DFT results

Crystal	Method	Ti-N internuclear distance to the outgoing ligand in the undissociated reactant [Å]	Summed Wiberg-Mayer bond order to the departing ligand	Compliance-based force constant of the bond that breaks [N/m]	q$_{Bader}$(LG), reactant (LG = leaving group) [e]	ΔE$_{elec}$ for dissociation into unrelaxed fragments [kJ mol⁻¹]
gas-phase reaction TiCl3(NMe2) → TiCl3 + NMe2	PBE0-D3(BJ)	1.826	1.20	391	-0.31	327